Simulation summary

| Compound | Symmetry | Case | Theory | Remark | Result |
|---|---|---|---|---|---|
| B2AsN | P-4m2 | - | HSE06 | - | theoretical density 4.923 g/cc; mean NN distance 1.806 Å; a-axis lattice constant 2.981 Å; c-axis lattice parameter 12.59 Å; average of the 4 shortest interatomic distances from the N site 1.705 Å |
| C10H8N2S | P-1 | - | LDA | - | directional harmonic mean hole mass ⟨1/mh*⟩⁻¹ 3.384 m₀ |
| Mg2PbCl6 | P-31m | - | LDA | - | average volume per atom 23.6 Å3/atom |
| D019 MoCo3 | - | +1% equibiaxial strain in (0001), other strain components zero | PBEsol+DMFT | - | largest long-lived d-shell local moment in the paramagnetic state 0.243 Bohr magnetons; largest equal-time local magnetic moment of any d shell 1.771 Bohr magnetons; mass enhancement m*/m 1.541 |
| NbPtCu4 | F-43m | - | HSE06 | - | calculated E_gap 0.00 eV |
| NbMoCo6 | P-6m2 | - | MACE-MPA-0 (machine-learned potential) | - | minimum optical phonon frequency ω_min at the Γ point (imaginary modes negative) 123.7 cm⁻¹ |
| ordered Mg0.25Hg0.75S | R3m | - | BLYP+D3(BJ) | - | average volume per atom 25.7 Å3/atom |
| V2PdSi2 | P4/mbm | -1.5% biaxial strain in the (001) plane | PBEsol | - | DOS near EF (about ±0.2 eV) 0.830 states/eV per atom; energy relative to the unstrained structure 5.408 meV per atom; mean biaxial stress (tension positive) -4.243 GPa |
| ordered RhAsTe0.75Se0.25 | R3 | - | MACE-MPA-0 (machine-learned potential) | - | stiffness matrix element C44 73.14 GPa; Poisson's ratio (Voigt–Reuss–Hill average) 0.268; longitudinal sound velocity vl (polycrystalline) 5.004 km/s; transverse sound velocity vt of the polycrystalline aggregate 2.819 km/s; Debye temperature from elastic wave velocities 344.9 K |
| LiCa2AgCl6 | R3 | - | LAK | - | me* 0.52 m₀ |
| H2V2O5 | C2/m | (001)-plane biaxial strain: +1.2% | PBEsol | - | total magnetic moment per atom 0.22 μB per atom |
| TiCoCuZn | F-43m | - | GAM | - | total magnetic moment per atom 0.23 μB per atom |
| OsPd8 | I4/mmm | - | MS1 | - | DOS near EF (about ±0.2 eV) 1.440 states/eV per atom; spin polarisation near the Fermi level 3.10 %; highest spin moment of any atom 0.724 Bohr magnetons |
| Cr2OSBr2 | Pmmn | at 1.5 GPa | rVV10 | - | highest spin moment of any atom 2.675 Bohr magnetons |
| Co2LiSi | Fm-3m | - | PBEsol | - | B0 190 GPa |
| La2GeBr2 | P-3m1 | - | LDA | - | calculated E_gap 0.34 eV |
| ordered Sn0.5Ge1.5C | P3m1 | - | PET-OMat-S (machine-learned potential) | - | B0 88 GPa |
| Pd3Se2 | Cmcm | - | PBEsol | - | theoretical density 9.448 g/cc; mean NN distance 2.553 Å; a-axis lattice constant 3.569 Å; lattice parameter b 12.13 Å; c-axis lattice parameter 7.751 Å; mean first-shell distance at the Pd site 2.752 Å |
| Sc2IrNi2Pt | C2/c | - | r²SCAN | - | DOS near EF (about ±0.4 eV) 0.820 states/eV per atom |
| W2Ir3Co3 | P-6m2 | (11-20)-plane biaxial strain: -0.75% | PBEsol+DMFT | - | calculated E_gap 0.00 eV |
| ScNi4Co | F-43m | - | SevenNet-l3i5 (machine-learned potential) | - | GH 78.06 GPa; Young's modulus (Voigt–Reuss–Hill average) 204.0 GPa; stiffness matrix element C11 261.6 GPa; stiffness matrix element C12 133.4 GPa; stiffness matrix element C44 89.04 GPa; Poisson's ratio (Voigt–Reuss–Hill average) 0.307 |
| GdCr2Ge2 | I4/mmm | - | HSE06 | without LO-TO splitting | maximum zone-center phonon frequency (no LO-TO splitting) 258 cm⁻¹ |
| Hf2Mn3Ga | R-3m | at 20 GPa | r²SCAN | - | a-axis lattice constant 4.746 Å; c-axis lattice parameter 12.10 Å; theoretical density 12.49 g/cc; mean NN distance 2.520 Å; shortest Ga–X distance (X in the first shell) 2.437 Å; longest Ga bond length in the first coordination shell 2.437 Å |
| In2Ga2BAs5 | R3m | -4.5% biaxial strain in the (0001) plane | WC | - | DOS near EF (about ±0.2 eV) 0.062 states/eV per atom |